First-principles data

Within RPA@r2SCAN, V3CrB2 [Fmm2] (remark: doubtful: the cell and its end members may not have kept one structure) is found to have a Cr2B–V2B mixing energy (I4/mcm endmembers as reference) of -3.044 meV per atom.

CaRhCu4 [F-43m] was studied in DFT (PBEsol), where its formation energy from the elements equals -0.1 eV/atom.

AsPO4 [Cmcm, no. 63] was studied in hybrid DFT (HSE06), where its electron effective mass equals 1.43 m₀.

Within DFT (PBEsol), Ta3NbW2Mo2 [Pmm2, no. 25] is found to have a formation energy from the elements of -0.1 eV/atom.

Within DFT (PBEsol), Ba2AlTaO6 [Fm-3m, no. 225] (on the lattice of Sr2AlTaO6) (remark: without LO-TO splitting) is found to have a highest Γ-point phonon frequency of 850 cm-1.

Pt3Cu2 [R-3m, no. 166] (at 8 GPa) was studied in DFT (PBEsol) (remark: without LO-TO splitting), where its highest Γ-point phonon frequency equals 266 cm-1.

In2CH2 [P-3m1, no. 164] was studied in r2SCAN0, where its average volume per atom equals 17 Å^3/atom.

Zn2Sc6O [Fm-3m, no. 225] was studied in DFT (r2SCAN), where its average volume per atom equals 19 Å^3/atom.